Calculated properties

P at the Σ9 (114)[1-10] symmetric tilt boundary in face-centred cubic Rh (substitutional at Rh site, 3.26 solute atoms/nm²) was studied in DFT-r2SCAN (remark: the solute changed the boundary's structure), where its d_min(P-Rh) equals 2.29 Å, its min. P-P interatomic distance, d_min equals 2.69 Å, its Bader charge on the phosphorus solute equals 0.24 e and its Δδ_n (normal expansion, relative to clean GB) equals 0.01 Å.